formula & symmetry & theory & minimum pair distance r$_{min}$ around Ni sites [Å] \\
\hline
Li$_{2}$NiCuO$_{4}$ & P2/m, No. 10 & PBEsol & 1.881 \\
NiFe & C2/m, No. 12 & PBE & 2.466 \\